## C₆H₁₈SSi₂ (C2/c), at 4 GPa
LDA results
calculated lowest direct band-gap energy E_dir: 5.170 eV

## SrInGaO4 (Imma)
GW (G0W0 from HSE06) results
calculated band gap Eg: 3.87 eV

## WCo₄NiSi₉ (R3m), -3.6% strain along [11̄00], no Poisson relaxation
r²SCAN+rVV10 results
calculated band gap Eg: 0.00 eV

## MgMn₅Se₆ (P6̄2m)
r2SCAN results
net spin moment: 2.08 Bohr magnetons per atom

## LiAg₂PCl₆ (R3)
WC results
formation energy from the elements: -0.87 eV/atom

## Au₄InSb₃ (Cmmm), (010)-plane biaxial strain: +1.5%
SCAN results
near-Fermi-level density of states (DOS, window half-width ≈ 0.2 eV): 0.440 states/eV per atom

## Mo3S5Se (R3)
r²SCAN+rVV10 results
formation energy from the elements: -0.82 eV/atom

## Cu3BrI2 (Imm2)
PET-OMAD-S (machine-learned potential) results
lowest ω_opt(Γ) (< 0 if imaginary): 45.10 cm^-1